Relaxed structures from a DFT study of the gas-phase protolysis Ti(N(CH3)2)4 + (CH3)2NNH2 → Ti(CH3N(CH3)NH)(N(CH3)2)3 + HN(CH3)2

They can include metastable forms and fragments. Learned potentials proposed many of the starting structures.

A free molecule (8 C, 25 H, 5 N and 1 Ti atoms, singlet), relaxed in ωB97X-D3(BJ):
39
pbc="F F F"
Ti 0.137 0.23 0.163
C 0.431 0.12 -3.113
H 0.541 0.908 -3.884
H -0.029 -0.767 -3.576
H 1.423 -0.149 -2.731
N -0.393 0.579 -1.998
C -1.752 0.924 -2.402
H -1.755 1.81 -3.067
H -2.214 0.081 -2.937
H -2.343 1.143 -1.503
N 0.226 1.57 -1.207
H 0.276 2.486 -1.636
C 2.919 -0.482 -0.28
H 2.889 0.602 -0.473
H 3.65 -0.662 0.534
H 3.314 -0.979 -1.189
N 1.601 -0.969 0.072
C 1.571 -2.393 0.327
H 1.903 -2.974 -0.557
H 0.552 -2.713 0.587
H 2.239 -2.669 1.168
C -0.464 2.384 1.994
H 0.109 3.333 2.019
H -0.994 2.292 2.963
H -1.226 2.475 1.204
N 0.393 1.244 1.744
C 1.413 1.076 2.756
H 2.068 1.968 2.83
H 0.966 0.915 3.757
H 2.041 0.205 2.521
C -2.197 -0.807 1.755
H -1.74 -0.122 2.483
H -3.259 -0.514 1.621
H -2.197 -1.823 2.2
N -1.47 -0.774 0.502
C -2.04 -1.69 -0.463
H -3.081 -1.42 -0.737
H -1.439 -1.714 -1.384
H -2.071 -2.724 -0.064
